r²SCAN run on RbFeO(SO4) (space group P21) finished: volumetric mass density = 3.06 g/cm3, formation energy with respect to competing phases = 39 meV atom⁻¹, E_coh per atom = 4.58 eV/atom